DFT results

initially clean α-Al2O3(0001) surface after adsorption of 7.3 HF molecules per nm², 1.37 nm² slab cell
functional: r²SCAN+rVV10
remark: a rebuilt layer, which a real surface needn't reach
number of broken back bonds in the cell: 12

an O vacancy holding one H in amorphous In-Sn-Zn oxide (In:Sn:Zn = 3:1:2), mean over sites
functional: r2SCAN
remark: a learned potential made the glass; not checked against measurements; leaves out levels buried in the valence band, so may be too shallow; some of its traps are shallow in r2SCAN, and may ionise in a larger cell
filled Kohn-Sham defect level relative to the conduction band minimum (charge -1): 0.08 eV

a shorted capacitor of wurtzite ZnO (0001) between RuAl(110) electrodes, 8 cation planes thick, CsCl-type RuAl strained to fit the film, abrupt single-domain model
functional: r²SCAN+rVV10
remark: the same calculation in HSE06 missed its lab check; the electrode is strained by up to 6.2%; an electrode reconstructed; carriers spilled into the film in r2SCAN+rVV10, so barriers and fields reflect a pinned band edge, not the interface
electron barrier (interface that the polarization points away from): -1.02 eV
electron barrier (interface that the polarization points toward): 0.21 eV
hole barrier (interface that the polarization points away from): 2.20 eV
hole barrier (interface that the polarization points toward): 0.97 eV

6-atom Fe cluster on the hydroxylated m-HfO2 (-111) surface, with terminal and bridging OH coverages of 2.3 and 2.3 nm⁻², lowest-energy flat-lying configuration
functional: r²SCAN+rVV10
remark: the flat form isn't level
shortest Fe-Fe distance within the cluster: 2.19 Å
shortest distance to a surface O atom: 1.97 Å
net Bader charge on the cluster: 0.85 e
net Hirshfeld spin moment on the cluster: 18.3 μB
adhesion energy against the free cluster frozen in this shape (positive if bound): 6.33 eV

Al2Au (Fm-3m), P bound to the Al vacancy, phosphorus with 4 Au and 6 Al in its coordination shell
functional: r2SCAN
remark: rough, from a coarse k-mesh
relaxation volume: -3.2 Å³

reaction Zr(MeCp)* → Zr* + (MeCp)* on Al-terminated D023-ZrAl3(110)
functional: harmonic transition-state theory on rev-vdW-DF2
remark: this method missed its lab check on barriers
log10 of the forward rate constant in s⁻¹ (200 °C): -11.9
log10 of the forward rate constant in s⁻¹ (300 °C): -7.7
log10 of the forward rate constant in s⁻¹ (400 °C): -4.8
log10 of the backward rate constant in s⁻¹ (300 °C, per site at unit coverages): 8.9

B diffusion along the coincidence interface of Rh(111) with N-terminated WC-type TaN(0001), matched at 16:13 surface cells, rotated by 13.9°, TaN strained by 1.5% and 1.5%
functional: r2SCAN
remark: this method missed its lab check; an idealized interface
energy of the substitutional B above the most stable state of B there: 0.00 eV
energy of the interstitial B above the most stable state of B there: 0.00 eV

aqueous-phase hydrolysis of the Si-O linkage by H3O⁺ in the Si(OSiH3)2F-OSiH3 cluster representing SiO2, microsolvated by 3 extra waters, 1 mol/L etchant, associative route
functional: LC-ωPBE-D3(BJ)/SMD//B3LYP-D4
remark: this method missed its lab check; probably too high, as the hydronium must stay beside the bond
Gibbs energy of the first intermediate relative to the separated reactants (adduct, 25 °C): 75.5 kJ/mol
Gibbs energy of the second transition state relative to the separated reactants (2 H transfers, 25 °C): 86.9 kJ/mol
Gibbs energy of the second intermediate relative to the separated reactants (adduct, 25 °C): 80.9 kJ/mol
Gibbs energy of the third intermediate relative to the separated reactants (adduct, 25 °C): 80.9 kJ/mol

amorphous ternary oxide containing indium and zinc in a mole ratio of 1 to 5, O atom (bonded to 1 In and 3 Zn; 3.97 Å from the defect) at interstitial H (charge -1; as a hydroxyl; nearest metals Zn at 2.4 Å, Zn at 2.4 Å, In at 2.6 Å, Zn at 2.7 Å and In at 2.9 Å)
functional: HSE06 on r²SCAN geometries
remark: such values missed their lab check; a learned potential made the glass; it may ionize in a larger cell; metals trap two of the electrons, and in HSE06 such forms are almost never as stable as charge +1
quadrupole coupling C_Q of ¹⁷O: 2.42 MHz

amorphous ternary oxide containing gallium and zinc in a mole ratio of 1 to 5, metal with a share of the trapped electrons at an O vacancy (charge 0)
functional: LAK ΔSCF on r²SCAN geometries
remark: not checked against measurements; a learned potential made the glass
core-level Ga 2p binding-energy shift (relative to its element's mean in the defect-free film, mean over 17 sites where that is Ga): -0.33 eV
core-level Ga 2p binding-energy shift (relative to its element's mean in the defect-free film, lowest of 17 sites where that is Ga): -0.85 eV
core-level Ga 2p binding-energy shift (relative to its element's mean in the defect-free film, highest of 17 sites where that is Ga): 0.07 eV
scatter (1σ) of the core-level Ga 2p binding-energy shift (over 17 sites where that is Ga): 0.28 eV

a-SiO2 surface at a free OH coverage of 1.4 per nm², recoil ejection of Si from the surface, T = 0 K, cell area A = 1.45 nm², E_recoil = 23.43 eV, outward and ⊥ surface, Si bound to 4 substrate O atoms, height −1.27 Å relative to the topmost atom, single trajectory
functional: r²SCAN molecular dynamics
remark: a learned potential made the glass
magnetic moment within the Si's atomic spheres (at 4.35 fs): 0.00 μB
magnetic moment within the Si's atomic spheres (at 9.1 fs): 0.29 μB
magnetic moment within the Si's atomic spheres (at 13.36 fs): 0.22 μB
magnetic moment within the Si's atomic spheres (at 19.13 fs): 0.01 μB
magnetic moment within the Si's atomic spheres (at 25.94 fs): 0.04 μB
magnetic moment within the Si's atomic spheres (at 32.88 fs): 0.19 μB

a shorted capacitor of polar (Pca21) ZrO2 (001) between Ti-ended TiN(111) electrodes, 8 cation planes thick, rock-salt TiN strained to fit the film, abrupt single-domain model, polarization counted from cubic fluorite, with 1/2 O removed for each outermost cation at its top interface, polarized away from the top interface
functional: TASK on r²SCAN+rVV10 geometries
remark: the same calculation in HSE06 missed its lab check
electron barrier (interface that the polarization points away from): 1.00 eV
electron barrier (interface that the polarization points toward): 0.67 eV
hole barrier (interface that the polarization points away from): 4.15 eV
hole barrier (interface that the polarization points toward): 4.48 eV

the gas-phase dissociation TaCl4(Me-amd) → TaCl4 + Me-amd, Me-amd: N,N'-dimethylacetamidinato
functional: ωB97M-V//ωB97X-D3(BJ)
remark: not checked against measurements
bond dissociation energy at 0 K: 4.00 eV

amorphous GeSe2 network, one He atom, most favorable site in one cell, center to nearest glass atom 3.54 Å before insertion, shortest contact after insertion 3.54 Å for He–Se
functional: r²SCAN on r²SCAN+rVV10 geometries
remark: not checked against measurements; a learned potential made the glass
solution energy (from the free gas, negative if bound): 0.01 eV

scission of surface-bound CNH2 into surface-bound NH2 and a carbon adatom on the Al termination of NiAl(100)
functional: rev-vdW-DF2
remark: this method missed its lab check
activation barrier from the adsorbed reactant: 0.47 eV

tetragonal (P42/nmc) Hf0.5Zr0.5O2 co-doped with 12.5 at.% Y and 6.25 at.% Mo (cation basis), cell and ions relaxed to zero stress, single Hf13Zr13Y4Mo2O64 SQS cell
functional: r²SCAN+rVV10
remark: the tetragonal cell is distorted, and is tetragonal only on average
volume per cation site: 33.96 Å³